DFT results

| Formula | Space group | Case | Method | Remark | Result |
|---|---|---|---|---|---|
| free-standing (010) slab of monoclinic (P21/c) Hf0.5Zr0.5O2 with 6 cation layers | - | Hf and Zr occupying alternate planes, O adatoms in a peroxide configuration, 1 per side per 27 Å² surface cell | r2SCAN+rVV10 | not checked against measurements | CN_eff (cation layer 1 from the surface, two-face average) 6.55; CN_eff (cation layer 2 from the surface, two-face average) 6.65; CN_eff (cation layer 3 from the surface, two-face average) 6.6 |
| non-crystalline InGaZnO4 | - | In atom (neighbours O at 2.06, 2.12, 2.13 and 2.19 Å; H at 1.86 Å; nearest metal In at 3.16 Å; 1.86 Å from the defect) at interstitial H (charge -1; as H on metal; nearest metals In at 1.9 Å, In at 2.2 Å, Ga at 2.6 Å, Ga at 2.6 Å and Zn at 2.8 Å) | r2SCAN | such values missed their lab check, which had only other elements; a learned potential made the glass; usually not the lowest form at this charge | C_Q(¹¹⁵In) -187 MHz; asymmetry parameter of the nuclear quadrupole interaction 0.78 |
| a rearranged form of amorphous Al2O3 with OH, after adsorbing 7.2 HCl per nm² | - | 1.11 nm² cell | r2SCAN+rVV10 | a rebuilt layer, which a real surface needn't reach; one patch of a glass that a learned potential made | back bonds broken per computational cell 3 |
| β-ZrF4 (100) surface | - | top Zr atom (originally bonded to 6 F) carrying 1 I (the surface has 1 F fewer), lateral cell area of 1.54 nm² | r2SCAN+rVV10 | - | Bader net atomic charge (NAC) of Zr 2.70 e; distance the Zr atom is displaced outwards 0.01 Å; d_min(Zr–surface) 2.02 Å; remaining surface coordination of the Zr atom, ligands excluded 5 |
| the gas-phase dissociation Ge(tBu)Cl3 → GeCl3 + tBu | - | - | ωB97M-V//ωB97X-D3(BJ) | not checked against measurements | bond dissociation energy at 0 K 3.12 eV |
| Ir | Fm-3m | In on Ir's site at the coherent twin boundary on (111) | r2SCAN | not checked against measurements | segregation energy at the site closest to the fault plane (negative = bound) -0.136 eV |
| Cu2O(100) with bridging OH at an areal density of 5.6/nm², standing in for copper's native oxide | - | tetrakis(dimethylamido)hafnium adsorbed on a full inhibitor layer of ethanol (bound by EtOH + OH* → C2H5O* + H2O; 5.6 per nm²), less one molecule per cell,, lateral cell area: 1.43 nm² | transition-state theory on r2SCAN+rVV10 | not checked against measurements; with estimated vibrations | log10 k_des (k_des in s⁻¹) for desorption of the intact molecule at 150 °C 12.3 |
| bare p(2x2) Si(100) slab with buckled Si–Si dimers | - | band of the antisymmetric deformation of CH3 bonded to Si (6 modes per cell) at the reacting site after the step SiMe3Cl → SiMe3* + Cl*, lateral cell size 1.2 nm² | r2SCAN+rVV10 | the product may have lower forms | lower end of the band's harmonic frequency range 1426 cm-1; ω_harm (highest mode of the band) 1448 cm-1 |
| chlorinated monoclinic HfO2(-111) surface at a Cl coverage of 9.2 nm⁻² | - | top Hf atom (originally bonded to 4 O and 3 Cl) carrying 4 CH3 (the surface has 4 Cl fewer), lateral cell area of 1.31 nm² | r2SCAN+rVV10 | includes the strain of a crowded layer | Bader net atomic charge (NAC) of Hf 2.38 e; total ligand charge from Bader analysis -2.26 e; distance the Hf atom is displaced outwards 2.68 Å; d_min(Hf–surface) 2.13 Å; remaining surface coordination of the Hf atom, ligands excluded 1 |
| ZnO (zinc(II) oxide) | - | Y_Zn center, defects of charge +1, no scattering by free electrons or holes, mean over crystal directions | HSE06 (partly with r2SCAN force constants) + T-matrix and Boltzmann transport | the same calculation in r2SCAN missed its lab check on dopants that give free carriers; the defect's scattering is probably a little low | critical defect density nc for a 10% loss of lattice thermal conductivity (LTC) at 300 K 1.2e+19 per cm³; critical defect density nc for a 50% loss of lattice thermal conductivity (LTC) at 300 K 2.7e+20 per cm³ |
| amorphous SiO2 with 4.1 OH per nm² | - | C atom (in C3H7Cl2Si; bonded to 2 H and 2 C) of the adsorbed product of the step O-H* + Si(nPr)Cl3 → O-Si(nPr)Cl2* + HCl, coverage 0.69 per nm² | PBEsol ΔSCF on r2SCAN+rVV10 geometries | not checked against measurements; one small patch, and a learned potential made the glass; the surface is metastable, as it has a lower form; the product may have lower forms | core-level C 1s binding-energy shift (relative to C bonded to 2 H and 2 C in gaseous Si(nPr)Cl3) -0.57 eV |
| gas-phase bond fission of IrCl3 yielding IrCl2 + Cl | - | - | B2GP-PLYP-D3(BJ)//ωB97X-D3(BJ) | not checked against measurements | bond dissociation energy at 0 K 2.49 eV |
| interstitial H defect in the near-interface region of an amorphous HfO2/monolayer MoS2 stack | - | 0.3 Å into the monolayer MoS2 from interface 1, bonded to 1 O at charge +1, bonded to 1 Hf at charge -1 | TASK | one site in one model; shallow levels aren't counted | charge state stable throughout the bandgap of single-layer MoS2 1 e |
| non-crystalline Ga-Zn oxide of metal composition Ga:Zn = 1:1 | - | Zn atom (neighbours O at 1.94, 2.02, 2.03 and 2.11 Å; H at 1.89 Å; nearest metal Zn at 2.80 Å; 1.89 Å from the defect) at interstitial H (charge 0; as H on metal; nearest metals Zn at 1.8 Å, Zn at 1.9 Å, Ga at 2.5 Å, Ga at 3.2 Å and Zn at 3.5 Å) | LAK on r2SCAN geometries | a learned potential made the glass; the structure isn't a minimum in HSE06; this form is never the stable one in HSE06 | s contribution to the local spin moment in the PAW sphere -0.006 electrons; p-orbital spin population in the atom's PAW sphere 0.000 electrons; l = 2 spin population in the atom's PAW augmentation sphere 0.040 electrons |
| P42/nmc-phase ZrO2 whose cation sites are 9.38% Ca and whose O sites are 4.69% vacant, the vacancies compensating the dopant | - | fully relaxed Zr29Ca3O61 supercell, one special quasi-random structure | r2SCAN+rVV10 | - | ECN(Ca) 6.7; mean bond length at Ca sites 2.340 Å; ECN(Zr) 6.7; mean bond length at Zr sites 2.153 Å; ECN(O) 3.5; mean bond length at O sites 2.163 Å |
| clean TiN(100) surface | - | MoO2Cl2 adsorbed on a full inhibitor layer of hexanethiol (bound by HexSH → C6H13S* + ½ H2; 5.6 per nm²), less one molecule per cell,, lateral cell area: 1.78 nm² | rev-vdW-DF2//r2SCAN+rVV10 | not checked against measurements | non-dissociative adsorption energy (negative if bound) -2.68 eV |
| first intermediate in the aqueous cleavage of the Si-H bond of Si(OSiH3)3-H (a cluster model of silicon's native oxide) by NH2O⁻ | - | 3 further explicit waters, etchant at 1 mol/L, associative path; at this point: adduct | ωB97M-V/SMD//B3LYP-D4 | - | Wiberg bond index of the Si–H bond to the leaving group 0.79; charge of the central Si in Knizia's intrinsic atomic orbital scheme 1.60 e; net atomic charge of the leaving H from IAO population analysis -0.24 e |
| β-Si3N4(0001) terminated with 6.0 NH2 and 6.0 NH groups per nm² | - | reaction N-GaMe2* + NH3 → N-GaMe(NH2)* + CH4 (co-reactant's ligand exchange; following N-H* + GaMe3 → N-GaMe2* + CH4; the grafted Ga is bonded to one N and one NH2 of the surface), 1.50 nm² slab cell | transition-state theory on rev-vdW-DF2//r2SCAN+rVV10 | r2SCAN+rVV10 missed its lab check on barriers | log rate (base 10, s⁻¹ per free site) with the gas at 1 Torr as the initial state, at 100 °C -10.4; log rate (base 10, s⁻¹ per free site) with the gas at 1 Torr as the initial state, at 200 °C -7.4; log rate (base 10, s⁻¹ per free site) with the gas at 1 Torr as the initial state, at 300 °C -5.3; log rate (base 10, s⁻¹ per free site) with the gas at 1 Torr as the initial state, at 400 °C -3.8; log10[k(100 °C)/s⁻¹], starting from the adsorbed state -5.2; log10[k(200 °C)/s⁻¹], starting from the adsorbed state -1.2 |
| initially unpassivated aluminum (110) surface with oxygen adsorbed to an areal density of 1.1 atoms/nm² | - | reaction 1/2 O2(g) → O(surface), lateral cell area of 0.90 nm² | RPBE//r2SCAN+rVV10 | r2SCAN+rVV10 missed its lab check | integral reaction energy at this coverage, averaged from zero coverage -3.58 eV |
| bcc Mo(110) / one sheet of h-BN / bcc Mo(110) junction | - | ordered from the bottom up, 7:9:7 surface-cell coincidence, maximum strain 1.3%, close-packed rows of each crystal rotated from the preceding one's by 6° then 6°, zigzag rows for the 2D layer | r2SCAN+rVV10 | an idealized interface; a layer is distorted or partly rebuilt | interlayer spacing (between the lower Mo and the h-BN) 2.73 Å; shortest Mo-B distance (between the lower Mo and the h-BN) 2.50 Å; shortest Mo-N distance (between the lower Mo and the h-BN) 2.19 Å |
| clean RuO2(110) surface | - | inhibitor layer of aniline (bound by aniline → C6H6N* + H*), 1.18 nm² supercell, coverage of 0.9 molecules/nm² | r2SCAN+rVV10 | another form of the layer is likelier | θ_vdW 0.33; maximum opening diameter 6.6 Å; average elevation of the molecules' outermost atoms above the surface 3.5 Å |
| gas-phase dissociative ionization e⁻ + BH3(thf) → BH3⁺ + THF + 2 e⁻ | - | thf: tetrahydrofuran | B2GP-PLYP-D3(BJ)//ωB97X-D3(BJ) | not checked against measurements | thermochemical threshold at 0 K 12.67 eV |
| polar orthorhombic (Pca21) HfO2 with Mg on 3.12% of the cation sites and compensating vacancies on 1.56% of the O sites | - | (001) film at -3% biaxial strain, one quasi-random Hf31MgO63 cell, uniform polarization reversal with oxygen crossing the cation planes, through Pbcm | r2SCAN+rVV10 | - | volume per cation site at the transition state 31.82 Å^3; calculated energy band gap (at the transition state) 4.40 eV |
| the sublimation Al2(dmap)2(Me)4(s) → Al2(dmap)2(Me)4(g) | - | molecular crystal, space group P21/c, 4 formula units per primitive cell, hypothetical packing copied from the In analogue, an ordered model of a disordered crystal | r2SCAN-D4//rev-vdW-DF2 | the same calculation in rev-vdW-DF2 missed its lab check on differences between like compounds | electronic sublimation energy (no vibrational corrections) 112.0 kJ/mol; sublimation enthalpy at 298 K from the static energy with a −2RT correction 107.0 kJ/mol; change in D4 dispersion energy on sublimation (static, gas minus crystal) 72.9 kJ/mol |